Computed values

BrCs2ILi2O (I4mm) by MACE-MPA-0 (machine-learned potential) => lowest optical phonon at the zone centre (negative if imaginary) -320.1 cm⁻¹
Ge3Si2Sn (I-4m2), ε_[001] = -1%, uniaxial by WC => energy relative to the unstrained cell 0.673 meV/atom, uniaxial stress, positive in tension -0.866 GPa